Simulation summary

Compound; Space group; Case; Functional; Surface energy [J/m²]
lithium scandate (LiScO2); R-3m, #166; (10-17) surface; r²SCAN; 0.99